Calculated properties

| compound | space group | method | modulus of rigidity (G) [GPa] | Young's modulus of elasticity [GPa] |
|---|---|---|---|---|
| GdPt3 | Pm-3m | r²SCAN | 71.2 | 189 |